{"formula": "O₆Rh₂U", "sg": "P4₂/mnm, No. 136", "xc": "r2SCAN", "shear modulus [GPa]": 66, "Young's modulus [GPa]": 180}
{"formula": "rhombohedral Ir₃Te₈", "xc": "r2SCAN", "shear modulus [GPa]": 55, "Young's modulus [GPa]": 133}